Computed values

the reaction Al(CH3CH(CH2)CH3)(acac)* → Al(CH3CH(CH2)CH3)* + acac* on Al-terminated θ-CuAl2(001) (acac: acetylacetonate) was studied in harmonic transition-state theory on RPBE//rev-vdW-DF2 (remark: DFT didn't follow the whole path), where its 200 °C forward rate constant, log10(k/s⁻¹) equals 2.3, its 300 °C forward rate constant, log10(k/s⁻¹) equals 4.2 and its 400 °C forward rate constant, log10(k/s⁻¹) equals 5.5.

the reaction Ru(C2H5)Cp(CO)2* → RuCp(CO)2* + C2H5* on Ru(0001) was studied in harmonic transition-state theory on optB88-vdW//rev-vdW-DF2 (remark: the same calculation in rev-vdW-DF2 missed its lab check on barriers), where its 200 °C forward rate constant, log10(k/s⁻¹) equals 8.8, its 300 °C forward rate constant, log10(k/s⁻¹) equals 9.6, its 400 °C forward rate constant, log10(k/s⁻¹) equals 10.1, its log10 of the reverse rate constant in s⁻¹ at 300 °C, per site at unit coverages equals -0.6 and its log10 of the reaction probability per gas-surface collision at 300 °C equals 0.0.

the reaction cyclo[C(CH2CH3)(SiH2)CHCHCHCH]* → (EtCp)* + SiH2* on Ru/Si-terminated CsCl-type RuSi(110) was studied in harmonic transition-state theory on r²SCAN+rVV10//rev-vdW-DF2 (remark: the same calculation in rev-vdW-DF2 missed its lab check on barriers), where its 200 °C forward rate constant, log10(k/s⁻¹) equals 3.7, its 300 °C forward rate constant, log10(k/s⁻¹) equals 5.6, its 400 °C forward rate constant, log10(k/s⁻¹) equals 7.0 and its log10 of the reverse rate constant in s⁻¹ at 300 °C, per site at unit coverages equals 8.0.

Within harmonic transition-state theory on RPBE//rev-vdW-DF2, NH(a) → H(a) + N(a) on the Rh(111) surface predosed with fluorine to a coverage of 13.9 atoms/nm² (supercell area of 1.01 nm²) is found to have a 200 °C forward rate constant, log10(k/s⁻¹) of -7.4, a 300 °C forward rate constant, log10(k/s⁻¹) of -3.8 and a 400 °C forward rate constant, log10(k/s⁻¹) of -1.2.

the reaction cyclo[C(CH3)(O)CHCHCHCHCH]* → PhMe* + O* on Mo(110) was studied in harmonic transition-state theory on optB88-vdW//rev-vdW-DF2 (remark: the same calculation in rev-vdW-DF2 missed its lab check on barriers), where its 200 °C forward rate constant, log10(k/s⁻¹) equals 12.3, its 300 °C forward rate constant, log10(k/s⁻¹) equals 12.4, its 400 °C forward rate constant, log10(k/s⁻¹) equals 12.6 and its log10 of the reverse rate constant in s⁻¹ at 300 °C, per site at unit coverages equals -4.3.

CH3N(CH2)CH2CH2N(CH3)CH3(ads) → CH3N(CH3)CH2CH2NCH3(ads) + CH2(ads) on mixed-terminated (Ni/Si) NiSi(111) was studied in harmonic transition-state theory on optB88-vdW//rev-vdW-DF2 (remark: the same calculation in rev-vdW-DF2 missed its lab check on barriers), where its 200 °C forward rate constant, log10(k/s⁻¹) equals 6.2, its 300 °C forward rate constant, log10(k/s⁻¹) equals 7.5, its 400 °C forward rate constant, log10(k/s⁻¹) equals 8.4 and its log10 of the reverse rate constant in s⁻¹ at 300 °C, per site at unit coverages equals -2.7.

Within harmonic transition-state theory on rev-vdW-DF2, CHC(O)CH2O(ads) → CHC(O)CHO(ads) + H(ads) on the Cu(111) surface (remark: this method missed its lab check on barriers) is found to have a 200 °C forward rate constant, log10(k/s⁻¹) of 3.3, a 300 °C forward rate constant, log10(k/s⁻¹) of 5.1, a 400 °C forward rate constant, log10(k/s⁻¹) of 6.3 and a log10 of the reverse rate constant in s⁻¹ at 300 °C, per site at unit coverages of 4.7.

CH3C(O)2CHC(CH3)O(ads) → CH3C(CH)O(ads) + CH3C(O)O(ads) on Ir(211) was studied in harmonic transition-state theory on RPBE//rev-vdW-DF2, where its 200 °C forward rate constant, log10(k/s⁻¹) equals 10.1, its 300 °C forward rate constant, log10(k/s⁻¹) equals 10.7, its 400 °C forward rate constant, log10(k/s⁻¹) equals 11.1 and its log10 of the reverse rate constant in s⁻¹ at 300 °C, per site at unit coverages equals -10.8.

Within harmonic transition-state theory on RPBE//rev-vdW-DF2, the reaction Ti(CH3CH(CH3)O)4* → Ti(CH3CH(CH3)O)3* + CH3CH(CH3)O* on Si-terminated C49-TiSi2(021) (axes a < c < b) (remark: the reactant is unbound in this method, so this means little) is found to have a 200 °C forward rate constant, log10(k/s⁻¹) of 10.7, a 300 °C forward rate constant, log10(k/s⁻¹) of 11.1 and a 400 °C forward rate constant, log10(k/s⁻¹) of 11.4.

the reaction HCl* → Cl* + H* on Si-terminated CoSi2(111) precovered with 8.1 Cl per nm² (supercell area of 1.12 nm²) was studied in harmonic transition-state theory on rev-vdW-DF2 (remark: this method missed its lab check on clean surfaces' barriers; the surface itself rearranges; the barrier may be too high, as the path starts above the reactants' lowest state), where its 200 °C forward rate constant, log10(k/s⁻¹) equals -7.5, its 300 °C forward rate constant, log10(k/s⁻¹) equals -4.3, its 400 °C forward rate constant, log10(k/s⁻¹) equals -2.1 and its log10 of the reverse rate constant in s⁻¹ at 300 °C, per site at unit coverages equals 2.7.